DFT results

Within optB88-vdW//rev-vdW-DF2, the reaction (CH3)2NNH2* → CH3N(CH2)NH2* + H* on Ru(0001) precovered with 1.3 dmbd per nm² (1.59 nm² cell, dmbd: 2,3-dimethylbutadiene) (remark: the same calculation in rev-vdW-DF2 missed its lab check on clean surfaces' barriers; the clean surface's cell may differ in width) is found to have an energy of the transition state less that on the clean surface, both relative to the gas of 0.37 eV.
Within RPBE//rev-vdW-DF2, the reaction Rh(acac)(cod)* + O* → Rh(cyclo[CCH2CH2CHCHCH2CH2CH])(acac)* + OH* on Rh(211) precovered with 7.9 O per nm² (1.78 nm² cell, acac: acetylacetonate, cod: 1,5-cyclooctadiene) (remark: the barrier may be too high, as the path starts above the reactants' lowest state; the layer rearranges into a higher form than its reference, and a lower one may exist; the clean surface was searched harder than the layer; it binds differently on the clean surface; the clean surface's cell may differ in width) is found to have an energy of the transition state less that on the clean surface, both relative to the gas of 3.81 eV.
the surface reaction (CH3)2NNH2* → CH3N(CH2)NH2* + H* over Ir(111) at a Me-amd coverage of 2.5 per nm² (1.61 nm² cell, Me-amd: N,N'-dimethylacetamidinate) was studied in RPBE//rev-vdW-DF2 (remark: the clean surface's cell may differ in width), where its energy of the transition state less that on the clean surface, both relative to the gas equals 1.43 eV.